Calculated properties

[PBE0-D3(BJ)] gaseous ZnI2: electric dipole moment = 0.00 D, HOMO energy level = -7.86 eV, calculated ε_LUMO − ε_HOMO = 5.98 eV, zero-point energy (ZPE) = 3.8 kJ/mol, entropy S°(T) at T = 298 K = 309 J/(mol K)
[optB88-vdW//rev-vdW-DF2] atomic O adsorbed on Rh(111) precovered with 1.3 acac per nm², 1.57 nm² cell, acac: acetylacetonate (remark: the same calculation in rev-vdW-DF2 missed its lab check on clean surfaces): formation energy relative to H2O(g) and H2(g) = 0.15 eV
[r²SCAN + Boltzmann transport] annealed F adlayer on CsCl-type IrAl(110), randomly deposited, areal density 7.9 atoms/nm², mean of 2 samples, 101 Å² surface cell (remark: this method missed its lab check on pure metals; a wider cell would probably scatter more): drift-momentum loss fraction 1 − p on electron scattering (specular = 0) = 0.501, surface-scattering contribution to the resistivity–thickness product per surface, thick-film limit, averaged over current directions = 21.75 μΩ cm nm, one surface's contribution to (ρ − ρ0)d in a thick film with current along [001] = 17.32 μΩ cm nm, one surface's contribution to (ρ − ρ0)d in a thick film with current along [1-10] = 26.02 μΩ cm nm
[CCSD(T)//PBE0-D3(BJ)] gas-phase reaction GeCp2 + H2O → GeCp(OH) + CpH (remark: not checked against measurements): ΔH_298K for the reaction = 0.0 kJ/mol
[PBE0-D3(BJ)] gas-phase reaction Pb(NEtMe)2 → Pb(NEtMe) + NEtMe (remark: not checked against measurements): bond dissociation enthalpy (BDE) at 298 K = 178.9 kJ/mol, entropy change of the reaction at 298 K and 1 bar = 195 J/(mol K)
[LAK on r²SCAN geometries] amorphous 1:3:2 indium-gallium-zinc oxide, O atom (bonded to 2 Ga and 1 Zn at 1.86 to 2.04 Å), defect-free, quenched sample 1 (remark: such values missed their lab check; a learned potential made the glass): C_Q(¹⁷O) = -3.35 MHz
[optB88-vdW on rev-vdW-DF2 geometries] adsorbate-free Ta(110) surface, ordered monolayer of the thiol C8H18S (R-SH → RS* + ½ H2, R = octyl), 4.35 molecules per nm², 1 per cell (remark: not checked against measurements; noisy by about 0.05 eV): bare-substrate work function = 4.99 eV
[optB88-vdW//r²SCAN+rVV10] Mo(110) (clean surface), (tert-butylimido)tris(dimethylamido)tantalum adsorbed, 1.12 nm² cell (remark: not checked against measurements): molecular ΔE_ads (negative for binding) = -3.70 eV
[r2SCAN meta-GGA] wurtzite zinc oxide in P63mc, #186, Cu_Zn–Zn_i complex, charge +1 (remark: such values missed their lab check): defect-induced change in the 1s binding energy of one oxygen atom 1.8 Å from the center of the defect (initial-state model, relative to the perfect crystal) = 1.10 eV, initial-state chemical shift of the O 1s binding energy with respect to the defect-free host, averaged over 2 atoms located 2.3 Å from the center of the defect = 0.55 eV, defect-induced change in the 1s binding energy of one oxygen atom 2.5 Å from the center of the defect (initial-state model, relative to the perfect crystal) = 0.53 eV, defect-induced change in the 1s binding energy of one oxygen atom 3.1 Å from the center of the defect (initial-state model, relative to the perfect crystal) = 0.87 eV, initial-state chemical shift of the O 1s binding energy with respect to the defect-free host, averaged over 2 atoms located 3.7 Å from the center of the defect = 0.47 eV
[r²SCAN with a full core hole] amorphous InGaZnO4 of low density (5.24 g/cm³), O atom (of those within 4 Å) whose 1s level changes most at an O vacancy (charge 0) (remark: such values missed their lab check; a learned potential made the glass; some sites include a lasting rearrangement of the glass): O K-edge XAS onset shift vs. the same atom without the defect (mean of 17 sites) = -0.18 eV, O K-edge XANES onset shift vs. the same atom without the defect (min of 17 sites) = -0.71 eV, O K-edge absorption onset shift relative to the same atom without the defect, maximum over 17 sites = 0.86 eV, 1σ width of the distribution of O K-edge absorption onset shifts over 17 sites = 0.40 eV, chemical shift of the O K-edge NEXAFS onset from the same atom's defect-free value, mean across the 4 sites with 1 In and 2 Ga in the first coordination shell = 0.03 eV, shift of the onset of the O K-edge absorption (relative to the same atom without the defect, mean over the 3 sites where it's bonded to 1 In, 1 Ga and 1 Zn) = -0.19 eV
[LAK on r²SCAN geometries] amorphous 2:2:1 indium-gallium-zinc oxide, O atom (bonded to 1 In, 2 Ga and 1 Zn at 1.88 to 2.26 Å), defect-free, quenched sample 6 (remark: such values missed their lab check; a learned potential made the glass; the sign means little, as η is near 1): C_Q(¹⁷O) = 2.91 MHz
[HSE06 hybrid DFT] Ga vacancy with added 2 H near the interface of amorphous SiO2 on amorphous InGaZnO4 (model 2), 2.4 Å into the amorphous InGaZnO4 from interface 1 (remark: one site in one model; a metastable level; the defect moves or rebonds away from this site; includes a wider rearrangement of the stack; this method missed its lab check): ε(+3/+2) − E_VBM, a-InGaZnO4 = 1.25 eV, ε(+2/+1) − E_VBM, a-InGaZnO4 = 1.17 eV, ε(+1/0) − E_VBM, a-InGaZnO4 = 2.04 eV
[RPBE//rev-vdW-DF2] surface reaction CH3CH2CH3_ads → CH3CHCH3_ads + H_ads on C54-type TiSi2(131) terminated by both Si and Ti atoms (axis convention a < b < c): forward barrier Ea,fwd, referenced to the adsorbed reactant = 1.17 eV, ETS relative to the gas-phase reactant = 1.13 eV
[rev-vdW-DF2] cleavage of iodine from surface-bound SiI2, with SiI and I both staying adsorbed, on tetragonal WSi2(112) terminated by silicon (remark: the saddle is mainly another motion than the bond's breaking): length of the breaking Si-I bond in the transition state = 2.63 angstrom, absolute value of the transition-state imaginary frequency, frozen slab = 19 cm-1, net Bader charge of the adsorbate at the transition state = -0.25 e, zero-point vibrational energy correction to the forward reaction barrier = -0.01 eV
[transition-state theory on rev-vdW-DF2//r²SCAN+rVV10] amorphous HfO2 film surface with an areal OH density of 6.7/nm², reaction O-H* + HfCp(NMe2)3 → O-Hf(C5H5)(NMe2)2* + HNMe2 (HfCp(NMe2)3 = (cyclopentadienyl)tris(dimethylamido)hafnium) at a full inhibitor layer of (dimethylamino)trimethylsilane (bound by SiMe3(NMe2) + H* → SiC3H9* + C2H7N; 2.5 per nm²), 1.19 nm² cell, gas at 10 Pa (remark: not checked against measurements; a surface atom is drawn up, over an unknown barrier; an unconfirmed saddle; one patch of a glass that a learned potential made; with estimated vibrations): Ea(from adsorbed state, 250 °C) in the Arrhenius rate law = 2.08 eV, decadic logarithm of the rate coefficient in s⁻¹ for reaction out of the adsorbed state at 250 °C = -11.9, log10 of the reverse rate constant in s⁻¹ at 250 °C = 6.5, log10 of the reaction probability per impingement at T = 250 °C = -25.2
[r2SCAN meta-GGA] ScRu3C in Pm-3m (remark: not checked against measurements): Sc-s fraction of the projected DOS at the Fermi energy = 6 %, percentage Sc p character of the projected density of states at the Fermi level = 1 %, Sc d contribution to the projected density of states at the Fermi level = 12 %, Ru-s fraction of the projected DOS at the Fermi energy = 3 %, percentage Ru p character of the projected density of states at the Fermi level = 4 %, Ru d contribution to the projected density of states at the Fermi level = 73 %